DFT results

[GGA-PBE] rhombohedral InBPSb in #160 (remark: doubtful): electron band mass = 0.34 m₀
[GGA-PBE] InGa3As2Sb2 in Pm, +3.38% shear strain between [001] and [010] (remark: doubtful): average DOS within approximately ±0.2 eV of the Fermi level = 0.069 states/eV per atom
[GGA-PBE] monoclinic TiHfY₂O₇ in #8, (100) biaxial strain, ε∥ = +1%, ε⊥ = 0: mh* (harmonic average over directions) = 1.535 m₀
[GGA-PBEsol] orthorhombic CdGeCS in #25, same cell size and shape as ZnGeCS (remark: without LO-TO splitting): maximum zone-center phonon frequency (no LO-TO splitting) = 821 cm-1
[GGA-PBE] Ru2Co2CuAl3 in P2/m, +3% biaxial strain in the (001) plane: volume = 12.9 Å³/atom
[optB88-vdW] hexagonal SnO₂ in #180, under 6 GPa pressure (remark: doubtful: it relaxed to a cell whose proportions differ from the given one's by over 8%): theoretical bandgap = 1.52 eV; vs experiment: SnO2 (P42/mnm) at ambient pressure: band gap 3.6 eV (bulk)
[PBE+D3(BJ)] monoclinic MgCaCl₄ in #12, -1% uniaxial strain parallel to [010] (remark: without LO-TO splitting): maximum zone-center phonon frequency (no LO-TO splitting) = 315 cm-1
[GGA-PBE] tetragonal AlYN₂ in #123 (remark: without LO-TO splitting): maximum zone-center phonon frequency (no LO-TO splitting) = 591 cm-1
[AM05] orthorhombic Pb₂ScSbO₆ in #44, (100) in-plane biaxial strain of -0.8%: mh* (harmonic average over directions) = 0.696 m₀
[WC] Sr2TiSnO6 in I4/m, +1.5% uniaxial strain along [001]: electron band mass = 0.61 m₀
[r²SCAN] Ag3Cu3Sn2 in P-6m2, +1.2% uniaxial strain along [1-100]: average DOS within approximately ±0.2 eV of the Fermi level = 0.251 states/eV per atom, total energy per atom referenced to zero strain = 0.590 meV/atom, applied uniaxial stress (σ > 0 for tension) = 1.012 GPa
[DFT-LDA] rhombohedral Sn₂Co₃Ag₃ in #160, magnetic ordering: ferromagnetic (remark: doubtful: it includes the strain energy of another functional's geometry): formation enthalpy = 0.22 eV/atom
[PET-OMat-S (machine-learned potential)] orthorhombic Sn₂CuAg₅ in #25, (010) in-plane biaxial strain of -1%: volume = 18.6 Å³/atom
[GW (G0W0 from PBE)] ScAlO3 in R3c, at 7.5 GPa: theoretical direct band gap = 7.597 eV
[GGA-PBE] trigonal CrAuTe₂ in #164, (112̄0) in-plane biaxial strain of -2%: magnetic moment = 0.80 μB/atom
[GGA-PBE] CuAu-type GaInAs₂, (001) in-plane biaxial strain of +1.5% (remark: without LO-TO splitting): maximum zone-center phonon frequency (no LO-TO splitting) = 217 cm-1